Simulation summary

Ba2AuSb [Fm-3m], (110) surface, 14.3 Å film; HSE06; mean distance to the nearest neighbour 3.479 Å; distance between the film's outermost nuclei 11.66 Å; shortest distance between two atoms 3.419 Å
CaRuSn, slab cut parallel to the (100) plane, about 9 Å thick, orientation given in the ordered crystal's axes, with yttrium in place of the outermost calcium; PBEsol; mean distance to the nearest neighbour 2.691 Å; height between the outermost atoms 6.923 Å; distance from a replaced site to the nearest atom of the rest of the film 2.777 Å
Cu3Sn, slab cut parallel to the (111) plane, thickness ~9 Å, In replacing the outermost Sn atoms; PBEsol; mean distance to the nearest neighbour 2.594 Å; height between the outermost atoms 7.186 Å; distance from a replaced site to the nearest atom of the rest of the film 2.729 Å
Ti2Ag(101) [I4/mmm], 11.3 Å thick film; r2SCAN; mean distance to the nearest neighbour 2.771 Å; distance between the film's outermost nuclei 10.05 Å; shortest distance between two atoms 2.649 Å
Zr2TaSi2 [P4/mbm], (100) surface, 10.2 Å film; r2SCAN; mean distance to the nearest neighbour 2.594 Å; distance between the film's outermost nuclei 9.016 Å; shortest distance between two atoms 2.438 Å
CaHgO2(11-20) [P63/mmc], 3.6 Å thick film; r2SCAN; mean distance to the nearest neighbour 2.011 Å; distance between the film's outermost nuclei 1.954 Å; shortest distance between two atoms 1.946 Å
Pb5S3Se2 [I4/mmm], (110) surface, 12.0 Å film; HSE06; mean distance to the nearest neighbour 2.746 Å; distance between the film's outermost nuclei 9.112 Å; shortest distance between two atoms 2.680 Å
PbSn4S5(100) [I4], 13.7 Å thick film; HSE06; mean distance to the nearest neighbour 2.619 Å; distance between the film's outermost nuclei 12.61 Å; shortest distance between two atoms 2.447 Å